First-principles data

compound & system & theory & remark & Hf 4f7/2 initial-state shift vs. Hf bound to 4 Cl in HfCl4(g) [eV] \\
\hline
(2×1)-reconstructed Ge(100) surface with each dimer atom capped by one H & Hf atom (bonded to 4 Cl and H) of intact adsorbed HfCl4, adsorbed at an areal density of 0.78/nm² & r2SCAN ΔSCF on r2SCAN+rVV10 geometries & not checked against measurements; less sure for a transition metal in a compound & -0.34 \\
bare GaN(10-10) & Hf atom (bonded to 4 Cl, and to 2 N of the surface) of intact adsorbed HfCl4, coverage 1.01 per nm² & r2SCAN ΔSCF on r2SCAN+rVV10 geometries & not checked against measurements; less sure for a transition metal in a compound & -0.11 \\